* B1 KI, (001) facet, d_slab = 14.0 Å: SevenNet-0 (machine-learned potential) surface energy 0.1 J/m² [lab value: surface energy = 0.139 J/m² ((001) face, extrapolated to 0 K, cleavage or contact angle)]
* tantalum molybdenum nitride (TaMoN) (space group P4/nmm), (100) facet, d_slab = 6.1 Å: PET-MAD-S 1.6 (machine-learned potential) surface energy 3.3 J/m²